Computed values

## dimerized Si(100)-(2×1) slab with one Si–NH2 and one Si–H bond per dimer (all Si–NH2 on the same side of the row), band of the Si-N stretch of NH2 bonded to Si (mixed with the motion of the slab's own bonds; one mode per cell) at the reacting site before the step N-H* + SiMe3(NMe2) → N-SiMe3* + HNMe2, 1.2 nm² cell
rev-vdW-DF2 results
harm. freq.: 777 cm-1

## aminated monoclinic HfO2(001), with 3.8 bridging NH2 and 3.8 bridging OH per nm², band of the symmetric N-H stretch of NH2 bonded to two Hf (4 modes per cell), 1.1 nm² cell
r2SCAN+rVV10 results
remark: such values missed their lab check in r2SCAN+rVV10
ω_harm (intensity-weighted mean): 3475 cm-1
Morse-corrected vibrational frequency: 3318 cm-1
harmonic frequency with H replaced by D: 2513 cm-1

## α-quartz silica, C–Ga defect pair (CSi–GaSi), charge 0, C1 symmetry, local vibrational mode: the highest of 2, mainly a stretch of O-C
RPBE at r2SCAN's lattice results
remark: its lab check passed, but had no case like this
harm. freq.: 1587 cm-1